{"formula": "reaction CH₃OH* + F* → CH₃O* + HF* on Mo(110) precovered with 10.7 F per nm²", "case": "lateral cell area: 1.12 nm²", "xc": "harmonic transition-state theory on r2SCAN+rVV10//rev-vdW-DF2", "remark": "the same calculation in rev-vdW-DF2 missed its lab check on clean surfaces' barriers; the layer rearranges into a lower form than its reference; the layer rearranges into a higher form than its reference, and a lower one may exist; the layer has a lower arrangement that the search missed", "base-10 logarithm of the per-site forward rate constant in s⁻¹ at 200 °C and unit coverages": 7.4, "base-10 logarithm of the per-site forward rate constant in s⁻¹ at 300 °C and unit coverages": 8.5, "base-10 logarithm of the per-site forward rate constant in s⁻¹ at 400 °C and unit coverages": 9.2}
{"formula": "the reaction cyclo[CH(SiH2)CHCHCHCH]* → (Cp)* + SiH2* on Si-terminated C54-TiSi2(111)", "xc": "harmonic transition-state theory on r2SCAN+rVV10//rev-vdW-DF2", "remark": "the same calculation in rev-vdW-DF2 missed its lab check on barriers", "log10(kf/s⁻¹) at 200 °C": 7.6, "log10(kf/s⁻¹) at 300 °C": 8.5, "log10(kf/s⁻¹) at 400 °C": 9.0}
{"formula": "the reaction AlH3(N(CH3)3)* → AlH3* + N(CH3)3* on Al-terminated θ-CuAl2(001) precovered with 2.2 acac per nm²", "case": "1.83 nm² cell, acac: acetylacetonate", "xc": "harmonic transition-state theory on RPBE//rev-vdW-DF2", "remark": "the surface itself rearranges; the layer rearranges into a higher form than its reference, and a lower one may exist; the layer has a lower arrangement that the search missed; only an estimate, as no saddle converged; may be too fast, as any rise to the separated fragments isn't counted; the reactant is unbound in this method, so this means little", "log10(kf/s⁻¹) at 200 °C": 10.0, "log10(kf/s⁻¹) at 300 °C": 10.7, "log10(kf/s⁻¹) at 400 °C": 11.2}
{"formula": "the reaction Si(CH3)3(OC(CH3)(CHC(CH3)(O)))* → Si(CH3)2(OC(CH3)(CHC(CH3)(O)))* + CH3* on Ir(111)", "xc": "harmonic transition-state theory on r2SCAN+rVV10//rev-vdW-DF2", "remark": "the same calculation in rev-vdW-DF2 missed its lab check on barriers", "log10(kf/s⁻¹) at 200 °C": -0.1, "log10(kf/s⁻¹) at 300 °C": 1.9, "log10(kf/s⁻¹) at 400 °C": 3.3, "lg(k_rev/s⁻¹) at 300 °C, site-normalised, unit coverages": -5.9, "log10 of the reaction probability per gas-surface collision at 300 °C": 0.0}
{"formula": "elementary step Ti(NH)Cl₂* + H* → Ti(NH)Cl* + HCl* on N/Ti-terminated TiN(100)", "xc": "harmonic transition-state theory on optB88-vdW//rev-vdW-DF2", "remark": "the same calculation in rev-vdW-DF2 missed its lab check on barriers; the path may rise further; a much lower path may exist; only an estimate, as no saddle converged; a reactant or product has no intact minimum", "base-10 logarithm of the per-site forward rate constant in s⁻¹ at 200 °C and unit coverages": -17.0, "base-10 logarithm of the per-site forward rate constant in s⁻¹ at 300 °C and unit coverages": -12.0, "base-10 logarithm of the per-site forward rate constant in s⁻¹ at 400 °C and unit coverages": -8.4}
{"formula": "the reaction cyclo[C(C(C)(CH3))CHCHC(CH)CHCH]* → cyclo[C(C(C)(CH3))CHCHC(C)CHCH]* + H* on Ru(10-11)", "xc": "harmonic transition-state theory on rev-vdW-DF2", "remark": "this method missed its lab check on barriers", "log10(kf/s⁻¹) at 200 °C": 8.7, "log10(kf/s⁻¹) at 300 °C": 9.6, "log10(kf/s⁻¹) at 400 °C": 10.2, "lg(k_rev/s⁻¹) at 300 °C, site-normalised, unit coverages": 6.2}
{"formula": "dissociation of adsorbed CNH into adsorbed CN and H on Mo/Si-terminated tetragonal MoSi₂(110)", "xc": "harmonic transition-state theory on r2SCAN+rVV10//rev-vdW-DF2", "remark": "the same calculation in rev-vdW-DF2 missed its lab check on barriers", "log10(kf/s⁻¹) at 200 °C": 1.7, "log10(kf/s⁻¹) at 300 °C": 3.8, "log10(kf/s⁻¹) at 400 °C": 5.3, "lg(k_rev/s⁻¹) at 300 °C, site-normalised, unit coverages": 4.9}
{"formula": "BN* dissociation to B* and N* on the Si-terminated NiSi₂(111) surface", "xc": "harmonic transition-state theory on r2SCAN+rVV10//rev-vdW-DF2", "remark": "the same calculation in rev-vdW-DF2 missed its lab check on barriers; the surface itself rearranges", "log10(kf/s⁻¹) at 200 °C": -13.8, "log10(kf/s⁻¹) at 300 °C": -9.2, "log10(kf/s⁻¹) at 400 °C": -5.9}
{"formula": "c-[CCH₂CH₂CH(O)CHCH₂CH₂CH]* + O* → c-[CCH(O)CH₂CH₂CCHCH₂CH₂]* + OH* on Rh(211)", "xc": "harmonic transition-state theory on rev-vdW-DF2", "remark": "this method missed its lab check on barriers", "base-10 logarithm of the per-site forward rate constant in s⁻¹ at 200 °C and unit coverages": -2.1, "base-10 logarithm of the per-site forward rate constant in s⁻¹ at 300 °C and unit coverages": 0.6, "base-10 logarithm of the per-site forward rate constant in s⁻¹ at 400 °C and unit coverages": 2.5, "lg(k_rev/s⁻¹) at 300 °C, site-normalised, unit coverages": -3.3}
{"formula": "SiCl₃N(CH₃)₂(ads) → N(CH₃)₂(ads) + SiCl₃(ads) on Mo₅Si₃(110) with Si termination", "xc": "harmonic transition-state theory on optB88-vdW//rev-vdW-DF2", "remark": "the same calculation in rev-vdW-DF2 missed its lab check on barriers; only an estimate, as no saddle converged; further bonds break past the saddle", "log10(kf/s⁻¹) at 200 °C": 4.4, "log10(kf/s⁻¹) at 300 °C": 5.6, "log10(kf/s⁻¹) at 400 °C": 6.4, "lg(k_rev/s⁻¹) at 300 °C, site-normalised, unit coverages": -4.2, "log10 of the reaction probability per gas-surface collision at 300 °C": -6.0}
{"formula": "reaction Ir(EtCp)(cod)* → Ir(EtCp)* + cod* on Al/Ir-terminated IrAl(110)", "case": "cod: 1,5-cyclooctadiene", "xc": "harmonic transition-state theory on r2SCAN+rVV10//rev-vdW-DF2", "remark": "the same calculation in rev-vdW-DF2 missed its lab check on barriers; the path may rise further; only an estimate, as no saddle converged", "log10(kf/s⁻¹) at 200 °C": 1.2, "log10(kf/s⁻¹) at 300 °C": 3.1, "log10(kf/s⁻¹) at 400 °C": 4.3, "lg(k_rev/s⁻¹) at 300 °C, site-normalised, unit coverages": -15.6, "log10 of the reaction probability per gas-surface collision at 300 °C": -5.0}
{"formula": "oxygen atom transfer from the adsorbed CH(O)CHCHCHCH ring to the Co(0001) surface to leave adsorbed Cp", "xc": "harmonic transition-state theory on optB88-vdW//rev-vdW-DF2", "remark": "the same calculation in rev-vdW-DF2 missed its lab check on barriers", "log10(kf/s⁻¹) at 200 °C": 10.0, "log10(kf/s⁻¹) at 300 °C": 10.6, "log10(kf/s⁻¹) at 400 °C": 11.0, "lg(k_rev/s⁻¹) at 300 °C, site-normalised, unit coverages": -0.5}
{"formula": "CHNH₂_ads → CHNH_ads + H_ads on aluminum-terminated Al₃Ta(110)", "xc": "harmonic transition-state theory on optB88-vdW//rev-vdW-DF2", "remark": "the same calculation in rev-vdW-DF2 missed its lab check on barriers", "log10(kf/s⁻¹) at 200 °C": 0.5, "log10(kf/s⁻¹) at 300 °C": 2.7, "log10(kf/s⁻¹) at 400 °C": 4.3, "lg(k_rev/s⁻¹) at 300 °C, site-normalised, unit coverages": 1.8}
{"formula": "reaction NiCp2* → Ni(cyclo[CCHCHCHCH])(Cp)* + H* on Ni-terminated δ-Ni2Si(100) (axes b < a < c)", "xc": "harmonic transition-state theory on RPBE//rev-vdW-DF2", "log10(kf/s⁻¹) at 200 °C": 2.4, "log10(kf/s⁻¹) at 300 °C": 4.3, "log10(kf/s⁻¹) at 400 °C": 5.7, "lg(k_rev/s⁻¹) at 300 °C, site-normalised, unit coverages": -8.0, "log10 of the reaction probability per gas-surface collision at 300 °C": -10.3}
{"formula": "CHCHCCO* fragmentation step giving C₂H₂* + CCO* on an Cu(111) slab", "xc": "harmonic transition-state theory on r2SCAN+rVV10//rev-vdW-DF2", "remark": "the same calculation in rev-vdW-DF2 missed its lab check on barriers", "log10(kf/s⁻¹) at 200 °C": 0.2, "log10(kf/s⁻¹) at 300 °C": 2.4, "log10(kf/s⁻¹) at 400 °C": 3.9, "lg(k_rev/s⁻¹) at 300 °C, site-normalised, unit coverages": 2.2}
{"formula": "CHOH* dissociation to HCO* + H* on the CoSi(100) surface exposing both Co and Si", "xc": "harmonic transition-state theory on r2SCAN+rVV10//rev-vdW-DF2", "remark": "the same calculation in rev-vdW-DF2 missed its lab check on barriers; the slab's lower magnetic state isn't used", "log10(kf/s⁻¹) at 200 °C": 8.7, "log10(kf/s⁻¹) at 300 °C": 9.5, "log10(kf/s⁻¹) at 400 °C": 10.1, "lg(k_rev/s⁻¹) at 300 °C, site-normalised, unit coverages": 5.1}
{"formula": "AlFI* dissociation to AlI* + F* on the CoAl(110) surface exposing both Al and Co", "xc": "harmonic transition-state theory on optB88-vdW//rev-vdW-DF2", "remark": "the same calculation in rev-vdW-DF2 missed its lab check on barriers; a bond is so stretched that an adsorbate may be little more than its pieces", "log10(kf/s⁻¹) at 200 °C": -1.7, "log10(kf/s⁻¹) at 300 °C": 0.8, "log10(kf/s⁻¹) at 400 °C": 2.6}
{"formula": "the reaction CH3CHCHC* → CH2CHCHC* + H* on Ru/Si-terminated CsCl-type RuSi(110)", "xc": "harmonic transition-state theory on r2SCAN+rVV10//rev-vdW-DF2", "remark": "the same calculation in rev-vdW-DF2 missed its lab check on barriers", "log10(kf/s⁻¹) at 200 °C": 2.9, "log10(kf/s⁻¹) at 300 °C": 4.7, "log10(kf/s⁻¹) at 400 °C": 5.9, "lg(k_rev/s⁻¹) at 300 °C, site-normalised, unit coverages": 8.9}
{"formula": "surface reaction Ta(HF)(NH)F₄* → Ta(NH)F₄* + HF* on the N termination of ε-phase TaN(101̄1)", "xc": "harmonic transition-state theory on r2SCAN+rVV10//rev-vdW-DF2", "remark": "the same calculation in rev-vdW-DF2 missed its lab check on barriers; a bond is so stretched that an adsorbate may be little more than its pieces; freeing the products takes more than this barrier; no saddle was found on the path; a reactant or product has no intact minimum", "log10(kf/s⁻¹) at 200 °C": 12.2, "log10(kf/s⁻¹) at 300 °C": 12.5, "log10(kf/s⁻¹) at 400 °C": 12.7}
{"formula": "loss of one CH₃CH(CH₂)CH₃ ligand from Al(CH₃CH(CH₂)CH₃)3F* to form Al(CH₃CH(CH₂)CH₃)2F* + CH₃CH(CH₂)CH₃* on the aluminum/rhodium-terminated RhAl(110) facet", "xc": "harmonic transition-state theory on rev-vdW-DF2", "remark": "this method missed its lab check on barriers", "log10(kf/s⁻¹) at 200 °C": 5.7, "log10(kf/s⁻¹) at 300 °C": 7.1, "log10(kf/s⁻¹) at 400 °C": 8.0, "lg(k_rev/s⁻¹) at 300 °C, site-normalised, unit coverages": 0.5}
{"formula": "SiBrCl₂(ads) → SiCl₂(ads) + Br(ads) on Si-terminated tetragonal WSi₂(112)", "xc": "harmonic transition-state theory on r2SCAN+rVV10//rev-vdW-DF2", "remark": "the same calculation in rev-vdW-DF2 missed its lab check on barriers; the saddle is mainly another motion than the bond's breaking", "log10(kf/s⁻¹) at 200 °C": 10.3, "log10(kf/s⁻¹) at 300 °C": 10.6, "log10(kf/s⁻¹) at 400 °C": 10.8, "lg(k_rev/s⁻¹) at 300 °C, site-normalised, unit coverages": 6.0}
{"formula": "surface reaction NH₂N_ads → NH₂_ads + N_ads on single-crystal Ni(111)", "xc": "harmonic transition-state theory on optB88-vdW//rev-vdW-DF2", "remark": "the same calculation in rev-vdW-DF2 missed its lab check on barriers", "log10(kf/s⁻¹) at 200 °C": 4.0, "log10(kf/s⁻¹) at 300 °C": 5.5, "log10(kf/s⁻¹) at 400 °C": 6.5, "lg(k_rev/s⁻¹) at 300 °C, site-normalised, unit coverages": -1.4}
{"formula": "CH₃CH_ads → CH₂CH_ads + H_ads on silicon-terminated TaSi₂(101̄2)", "xc": "harmonic transition-state theory on r2SCAN+rVV10//rev-vdW-DF2", "remark": "the same calculation in rev-vdW-DF2 missed its lab check on barriers", "log10(kf/s⁻¹) at 200 °C": 6.5, "log10(kf/s⁻¹) at 300 °C": 7.6, "log10(kf/s⁻¹) at 400 °C": 8.3, "lg(k_rev/s⁻¹) at 300 °C, site-normalised, unit coverages": 5.4}
{"formula": "reaction Nb(Cp)* + H* → Nb* + CpH* on Si-terminated NbSi2(10-12)", "xc": "harmonic transition-state theory on optB88-vdW//rev-vdW-DF2", "remark": "the same calculation in rev-vdW-DF2 missed its lab check on barriers; the saddle has no imaginary mode on a rigid slab; the saddle is only one stage's, and another may be higher; the barrier may be too low, as DFT didn't follow the whole path; DFT didn't follow the whole path", "base-10 logarithm of the per-site forward rate constant in s⁻¹ at 200 °C and unit coverages": -27.2, "base-10 logarithm of the per-site forward rate constant in s⁻¹ at 300 °C and unit coverages": -20.4, "base-10 logarithm of the per-site forward rate constant in s⁻¹ at 400 °C and unit coverages": -15.6}